[rev-vdW-DF2//r2SCAN+rVV10] AlMe2Cl adsorbed on α-cristobalite SiO2(101) with 4.9 single silanols per nm², coverage 0.61 per nm², intact (remark: the same calculation in r2SCAN+rVV10 missed its lab check): adsorption energy relative to ½ [AlMe2Cl]2 = -0.62 eV
[r2SCAN+rVV10] MeOH adsorbed on Ge(100)-(2×1), with one OH and one H on each dimer, and every OH on the same side of the row, coverage 0.78 per nm², intact: shortest O-H···O hydrogen bond length, from surface H to acceptor O = 1.72 Å, largest change in O–H bond distance upon adsorption = 0.017 Å, largest change in C–H bond distance upon adsorption = 0.003 Å, largest change in C–O bond distance upon adsorption = 0.001 Å